Formula	Symmetry	Method	Bulk modulus [GPa]
MgZnSSe	P3m1	GGA-PBEsol	60
silver copper antimonide (AgCuSb2)	P-3m1	GGA-PBEsol	88